amorphous SiO2 with 4.1 OH per nm², reaction Ru(dmbd)(CO)3 → Ru(dmbd)(CO)2* + CO (Ru(dmbd)(CO)3 = tricarbonyl(2,3-dimethylbutadiene)ruthenium) at a full inhibitor layer of trimethoxy(propyl)silane (bound by Si(nPr)(OMe)3 + H* → SiC5H13O2* + CH4O; 2.8 per nm²), less one molecule per cell,, 1.45 nm² cell by HSE06-D3(BJ)//r2SCAN+rVV10 (remark: not checked against measurements; a spectator ligand has slipped on or left its metal; one patch of a glass that a learned potential made; the separated products may be too high; the slab has a lower form) → reaction energy from the separated reactants to the separated products 1.83 eV
CO(ad) → C(ad) + O(ad) on Ru(0001) (CO precoverage: 5.9 nm⁻²), 1.02 nm² cell by RPBE//rev-vdW-DF2 (remark: not checked against measurements) → reaction energy with each species adsorbed separately 0.36 eV
reaction Mo(acac)* → Mo(CH3C(O)CHC(CH2)O)* + H* on Mo(111), acac: acetylacetonate by r2SCAN+rVV10//rev-vdW-DF2 (remark: this method puts whole depositions too far uphill) → reaction energy with each species adsorbed separately -0.71 eV
the reaction Al(hfac)(CH3)2* → Al(hfac)(CH3)* + CH3* on Rh(111), hfac: hexafluoroacetylacetonate by r2SCAN+rVV10//rev-vdW-DF2 (remark: this method puts whole depositions too far uphill; a bond is so stretched that an adsorbate may be little more than its pieces; the slab's lower magnetic state isn't used) → reaction energy with each species adsorbed separately -0.42 eV
amorphous Si3N4 with 4.3 NH2 and 4.3 NH per nm², reaction [C5HF6O2]* + Hf(NMe2)4 → NMe2* + [C5HF6O2]Hf(NMe2)3 (Hf(NMe2)4 = tetrakis(dimethylamido)hafnium) at a full inhibitor layer of hexafluoroacetylacetone (enol) (bound by Hhfac + NH2* → C5HO2F6* + NH3; 1.7 per nm²), less one molecule per cell,, 1.16 nm² cell by rev-vdW-DF2//r2SCAN+rVV10 (remark: not checked against measurements; its edge-sharing tetrahedra may be unusually reactive; one patch of a glass that a learned potential made; the slab has a lower form) → reaction energy with the products still adsorbed, referenced to the separated reactants -1.75 eV, reaction energy from the separated reactants to the separated products -0.91 eV
HCN* ⟶ CN* + H* at the Si-terminated (011) facet of RhSi (MnP structure type, lattice constants b < a < c) by RPBE//rev-vdW-DF2 (remark: not checked against measurements) → reaction energy with each species adsorbed separately -0.24 eV
otherwise H-covered Si(001)-2×1 with rebonded SB steps, reaction SiCl2(g) → SiCl2* (addition to dangling bonds; the Si atom bridges the two sites) at two neighbouring rebonded atoms at a step's foot (bare Si and bare Si), 4.73 nm² cell by RPBE//r2SCAN+rVV10 (remark: not checked against measurements) → reaction energy relative to the separated reactants -2.46 eV
CHCHCHCH* → CHCHCHC* + H* on the Si-terminated C54-TiSi2(111) surface by r2SCAN+rVV10//rev-vdW-DF2 (remark: not checked against measurements; the surface itself rearranges) → reaction energy with each species adsorbed separately 0.14 eV
TiN(111) with θ(O) = 1 at the next N sites and θ(H) = 1/3 on top of the O, reaction O-H* + Ru(EtCp)(NC4H4) → O-Ru(NC4H4)* + EtCpH (Ru(EtCp)(NC4H4) = (ethylcyclopentadienyl)(pyrrolyl)ruthenium), 0.93 nm² cell by RPBE//r2SCAN+rVV10 (remark: not checked against measurements) → reaction energy with the products still adsorbed, referenced to the separated reactants 2.56 eV, reaction energy from the separated reactants to the separated products 1.65 eV, E_des of the gaseous product -0.91 eV
amorphous Al2O3 with 7.2 OH/nm², reaction [C2H5S2]* + MoO2Cl2 → Cl* + [C2H5S2]MoO2Cl at a full inhibitor layer of 1,2-ethanedithiol (bound by ethanedithiol + OH* → C2H5S2* + H2O; 2.7 per nm²), 1.11 nm² cell by rev-vdW-DF2//r2SCAN+rVV10 (remark: not checked against measurements; one patch of a glass that a learned potential made; the separated products may be too high; the slab has a lower form) → reaction energy from the separated reactants to the separated products -0.11 eV
amorphous TiO2 with 4.1 OH/nm², reaction O-H* + Hf(NMe2)4 → O-Hf(NMe2)3* + HNMe2 (Hf(NMe2)4 = tetrakis(dimethylamido)hafnium) at a full inhibitor layer of 3-hexyne (bound by hexyne + H* → C6H11*; 2.7 per nm²), less one molecule per cell,, 1.46 nm² cell by optB88-vdW//r2SCAN+rVV10 (remark: not checked against measurements; one patch of a glass that a learned potential made; the separated products may be too high) → reaction energy from the separated reactants to the separated products -1.90 eV
CH3CHCH2N(CH3)CH3* dissociation to CH3N(CH3)CH2CHCH2* + H* on the NiSi(111) surface exposing both Ni and Si by optB88-vdW//rev-vdW-DF2 (remark: not checked against measurements) → reaction energy with each species adsorbed separately -0.11 eV
Si28B6P4O75 model of BPSG with three B and two P for every 14 Si, reaction B-O + HCl → B-Cl + H-O of one molecule with one B-O bond, lowest found in a search over such bonds by PBE0-D3(BJ) on r2SCAN+rVV10 geometries (remark: the same calculation in r2SCAN+rVV10 missed its lab check on reaction energies; the glass is a bond-switching model; the attacked bond doesn't fully break) → reaction energy relative to the gas-phase molecule and the pristine glass (negative = exothermic) -0.49 eV
reaction SiH4* + I* → SiH3* + HI* on Si-terminated ZrSi2(021) (axes c < a < b) by RPBE//rev-vdW-DF2 (remark: not checked against measurements) → reaction energy with each species adsorbed separately 0.61 eV
decomposition of adsorbed CH2C to adsorbed CH2 and adsorbed atomic carbon on Si-terminated NbSi2(10-12) by rev-vdW-DF2 (remark: not checked against measurements) → reaction energy with each species adsorbed separately 0.40 eV
breakdown of Al(CH3)3 already adsorbed on nickel (111) into Al(CH3)2* and CH3* by optB88-vdW//rev-vdW-DF2 (remark: this method puts whole depositions too far uphill) → reaction energy with each species adsorbed separately -0.37 eV